Task: estimate the DFT-r2SCAN result for FeRuIrGe (space group F-43m).
Answer: lowest plasma frequency of any direction 4.14 eV, highest plasma frequency of any direction 4.14 eV, plasma frequency along a 4.14 eV, plasma frequency along b 4.14 eV, plasma frequency along c 4.14 eV and root-mean-square Fermi velocity 4.06 10⁵ m/s

Task: estimate the DFT-r2SCAN result for VRu3Ir2 (space group Cmcm).
Answer: lowest plasma frequency of any direction 3.79 eV, highest plasma frequency of any direction 4.81 eV, resistivity times mean free path 11.3 10⁻¹⁶ Ω m², resistivity times mean free path, along the best axis 9.8 10⁻¹⁶ Ω m², resistivity times mean free path, along the worst axis 15.4 10⁻¹⁶ Ω m² and root-mean-square Fermi velocity 3.93 10⁵ m/s